Calculated properties

Ni2MnGa in I4/mmm, at 15 GPa | GGA-PBEsol | atomic volume: 10.8 Å^3/atom
LaRuCrSi2 in I-4m2 | HSE12s | DOS near EF (about ±0.2 eV): 0.387 states/eV per atom | near-EF spin polarization: 2.39 % | highest spin moment of any atom: 3.388 μ_B
Tl2Ti2O7 in C2/m | PBEsol+DMFT | largest persistent d-electron local moment in the paramagnet: 0.000 μ_B | max. d-shell μ_inst: 1.198 μ_B
RuNi6Pd2 in Immm | r²SCAN | calculated density: 10.14 g/cc | nearest-neighbor distance averaged over all atoms: 2.528 Å | unit-cell parameter a: 3.576 Å | b-axis length: 7.730 Å | unit cell dimension c: 7.887 Å | avg. NN distance at the Ni site (12 neighbors): 2.577 Å